First-principles data

r²SCAN predicts that Rh6CuGa5 [Cmmm] (remark: metallic, and in good metals electrons carry most of the heat) has a bulk over shear modulus of 2.41, a longitudinal sound speed of 5.58 km/s, a transverse sound speed of 2.88 km/s, a mean sound speed of 3.23 km/s, a Debye temperature of 405 K and a minimum lattice thermal conductivity of 1.1 W/(m K).